According to BEEF-vdW on rev-vdW-DF2 geometries, an ordered monolayer of the thiol C12H23F3S (R-SH → RS* + ½ H2, R = 12,12,12-trifluorododecyl) on adsorbate-free Mo(110) surface (remark: not checked against measurements; a small difference, which magnifies errors) has a reaction energy per added molecule (on going from 3.58 to 4.09 per nm², negative if favourable) of -2.6 eV and a reaction energy per added molecule (on going from 4.09 to 4.77 per nm², negative if favourable) of -2.1 eV.